Simulation summary

compound, symmetry, case, functional, result
AlCu4Li, "C2/m, monoclinic", -, LDA, DOS within ~0.2 eV of E_F 0.289 states/eV per atom
AsNpS, "P4/nmm, tetragonal", -, HSE06, DOS within ~0.2 eV of E_F 0.243 states/eV per atom; spin polarisation near the Fermi level 44.94 %; max. atomic spin moment m_s 3.485 μB
Ge3Pb, "I-42d, tetragonal", -, HSE06, DOS within ~0.2 eV of E_F 0.022 states/eV per atom
Ge6PbSi, "I-4, tetragonal", -2.25% (110) biaxial strain, GFN1-xTB (tight binding), DOS within ~0.2 eV of E_F 0.056 states/eV per atom; elastic strain energy 9.482 meV/atom; half-trace of the in-plane stress tensor (compression negative) -2.486 GPa